Simulation summary

r2SCAN+rVV10 run on SrF2(110)/AlF3(10-14) interface, fit 3 finished: work of separation = 0.810 J/m², shortest distance across = 1.73 Å, interface dipole = -2.65 eV